Computed values

Tl2ICl in Amm2, -0.5% biaxial strain in the (001) plane by DFT (LDA) -> strain energy 0.260 meV per atom, average in-plane stress (tensile positive) -0.280 GPa